amorphous InGaZnO4 (cooled at 3 K/ps), Zn atom (with a share of the trapped electrons; neighbours O at 1.96, 2.07 and 2.16 Å; nearest metal Ga at 2.42 Å; 1.78 Å from the defect) at an O vacancy with one H 2.2 Å away (charge -1; as H on metal; the missing O was bonded to 1 In, 1 Ga and 2 Zn; the metals nearest to the vacant site are Ga at 1.7 Å, Zn at 1.8 Å, Zn at 2.3 Å, In at 2.4 Å and Zn at 2.9 Å) by DFT (r2SCAN) (remark: a learned potential made the glass; metals trap two of the electrons, and in HSE06 such forms are almost never as stable as charge +1) → change in s-orbital occupation in the atomic sphere relative to the same atom in the defect-free structure 0.08
gallium zinc oxide (amorphous, 2 Ga per 1 Zn), Ga atom (with a share of the trapped electrons; neighbours O at 1.86, 1.88 and 1.96 Å; nearest metal Ga at 2.46 Å; 1.48 Å from the defect) at an O vacancy (charge 0; the missing O was bonded to 3 Ga; nearest metals Ga at 1.5 Å, Ga at 1.9 Å, Ga at 2.2 Å, Ga at 3.1 Å and Zn at 3.4 Å) by DFT (r2SCAN) (remark: a learned potential made the glass; includes a lasting rearrangement of the glass) → change in s-orbital occupation in the atomic sphere relative to the same atom in the defect-free structure 0.11
indium zinc oxide (amorphous, 2 In per 1 Zn), In atom (with a share of the trapped electrons; neighbours O at 2.16, 2.16, 2.29 and 2.34 Å; nearest metal In at 3.08 Å; 2.77 Å from the defect) at interstitial H (charge -1; as a hydroxyl; nearest metals Zn at 2.3 Å, In at 2.5 Å, In at 2.7 Å, In at 2.8 Å and In at 2.9 Å) by DFT (r2SCAN) (remark: a learned potential made the glass; it may ionize in a larger cell; metals trap two of the electrons, and in HSE06 such forms are almost never as stable as charge +1) → change in s-orbital occupation in the atomic sphere relative to the same atom in the defect-free structure 0.09
gallium zinc oxide (amorphous, 5 Ga per 1 Zn), Ga atom (with a share of the trapped electrons; neighbours O at 1.87, 1.98 and 2.02 Å; nearest metal Ga at 2.55 Å; 1.49 Å from the defect) at an O vacancy (charge 0; the missing O was bonded to 3 Ga; nearest metals Ga at 1.5 Å, Ga at 1.7 Å, Ga at 2.9 Å, Ga at 3.0 Å and Zn at 3.5 Å) by DFT (r2SCAN) (remark: a learned potential made the glass) → change in s-orbital occupation in the atomic sphere relative to the same atom in the defect-free structure 0.12
amorphous In-Ga-Zn oxide (In:Ga:Zn = 1:3:6), Ga atom (with a share of the trapped electrons; neighbours O at 1.94, 1.94 and 2.08 Å; nearest metal Ga at 2.37 Å; 0.96 Å from the defect) at an O vacancy (charge 0; the missing O was bonded to 2 Ga and 1 Zn; nearest metals Ga at 1.0 Å, Ga at 2.0 Å, Zn at 2.4 Å, Zn at 3.1 Å and Zn at 3.6 Å) by DFT (r2SCAN) (remark: a learned potential made the glass) → change in s-orbital occupation in the atomic sphere relative to the same atom in the defect-free structure 0.13
amorphous 3:2:1 indium-gallium-zinc oxide, In atom (with a share of the trapped electrons; neighbours O at 2.10, 2.20 and 2.21 Å; nearest metal Ga at 2.74 Å; 2.1 Å from the defect) at an O vacancy holding one H (charge -1; as H on metal; the missing O was bonded to 2 In and 2 Ga; nearest metals Ga at 1.6 Å, In at 2.1 Å, Ga at 2.2 Å, In at 2.8 Å and Zn at 3.4 Å) by DFT (r2SCAN) (remark: a learned potential made the glass; it may ionize in a larger cell; metals trap two of the electrons, and in HSE06 such forms are almost never as stable as charge +1) → change in s-orbital occupation in the atomic sphere relative to the same atom in the defect-free structure 0.20